Simulation summary

Task: estimate the DFT (PBEsol) result for InAl5N6 (space group P3m1).
Answer: hole conductivity effective mass (directional harmonic mean) 0.781 mₑ